Calculated properties

Ta3N5 (Cmcm) by DFT-r2SCAN -> thermal-expansion term (dE_g/dT)_TE at 300 K -0.04 meV/K, band gap shift due to zero-point lattice expansion -8 meV, ΔE_g(300 K) from thermal expansion (incl. zero-point) -16 meV
wurtzite GaP (P63mc) by DFT-r2SCAN -> explicit (electron-phonon) part of the temperature derivative of the energy gap at 300 K -0.33 meV/K, explicit (electron-phonon) part of the zero-point shift of E_g -62 meV, electron-phonon renormalization of the band gap at 300 K (fixed lattice) -128 meV
kyawthuite (BiSbO4) (C2/c) by DFT-r2SCAN -> explicit (electron-phonon) part of the temperature derivative of the energy gap at 300 K -0.73 meV/K, explicit (electron-phonon) part of the zero-point shift of E_g -429 meV, electron-phonon renormalization of the band gap at 300 K (fixed lattice) -555 meV
InGa3O6 (Cm) by DFT-r2SCAN -> rate of change of band-gap energy with temperature at 300 K -0.82 meV/K, energy gap shift due to zero-point motion -446 meV, band gap renormalization at 300 K -596 meV, thermal shift of the energy gap on going from 0 to 300 K -150 meV, Tr(ε_∞)/3 3.90
chalcopyrite CuGaS2 (I-42d) by DFT-r2SCAN -> explicit (electron-phonon) part of the temperature derivative of the energy gap at 300 K -0.18 meV/K, explicit (electron-phonon) part of the zero-point shift of E_g -61 meV, electron-phonon renormalization of the band gap at 300 K (fixed lattice) -89 meV
Cu2CdGeSe3S (Cm) by DFT-r2SCAN -> explicit (electron-phonon) part of the temperature derivative of the energy gap at 300 K -0.02 meV/K, explicit (electron-phonon) part of the zero-point shift of E_g -23 meV, electron-phonon renormalization of the band gap at 300 K (fixed lattice) -21 meV
TeSe (P1) by DFT-r2SCAN -> explicit (electron-phonon) part of the temperature derivative of the energy gap at 300 K -0.32 meV/K, explicit (electron-phonon) part of the zero-point shift of E_g -33 meV, electron-phonon renormalization of the band gap at 300 K (fixed lattice) -108 meV
In2S3 (Cc) by DFT-r2SCAN -> rate of change of band-gap energy with temperature at 300 K -0.83 meV/K, energy gap shift due to zero-point motion -136 meV, band gap renormalization at 300 K -315 meV, thermal shift of the energy gap on going from 0 to 300 K -179 meV, Tr(ε_∞)/3 5.60; vs measured: In2S3 (I41/amd): electronic permittivity = 6.5
orthorhombic CaZrO3 by DFT-r2SCAN -> rate of change of band-gap energy with temperature at 300 K -0.57 meV/K, energy gap shift due to zero-point motion -503 meV, band gap renormalization at 300 K -584 meV, thermal shift of the energy gap on going from 0 to 300 K -81 meV, Tr(ε_∞)/3 4.30
ordered CdTe0.75Se0.25 (Pmm2) by DFT-r2SCAN -> rate of change of band-gap energy with temperature at 300 K -0.30 meV/K, energy gap shift due to zero-point motion -44 meV, band gap renormalization at 300 K -113 meV, thermal shift of the energy gap on going from 0 to 300 K -69 meV, Tr(ε_∞)/3 7.30
ScAlCO (P63mc) by DFT-r2SCAN -> explicit (electron-phonon) part of the temperature derivative of the energy gap at 300 K -0.17 meV/K, explicit (electron-phonon) part of the zero-point shift of E_g -202 meV, electron-phonon renormalization of the band gap at 300 K (fixed lattice) -222 meV
In2TeSe4 (I4/m) by DFT-r2SCAN -> rate of change of band-gap energy with temperature at 300 K -0.97 meV/K, energy gap shift due to zero-point motion -122 meV, band gap renormalization at 300 K -350 meV, thermal shift of the energy gap on going from 0 to 300 K -228 meV, Tr(ε_∞)/3 9.10